At the r2SCAN meta-GGA level, C₂Ge₂PbSi₃ (space group Cmm2) shows a density ρ of 5.673 g/cm3, a mean distance to the closest neighbouring atom of 2.105 Å, a length of lattice vector a of 6.345 Å, a b-axis lattice constant of 7.910 Å, a lattice parameter c of 5.374 Å and an average Pb-site bond length (4 nearest neighbors) of 2.595 Å. At the DFT (PBE) level, Br₃GaK (space group R3c) shows a density ρ of 3.641 g/cm3, a mean distance to the closest neighbouring atom of 2.875 Å, a length of lattice vector a of 7.671 Å, a lattice parameter c of 18.71 Å and an average Ga-site bond length (6 nearest neighbors) of 2.738 Å.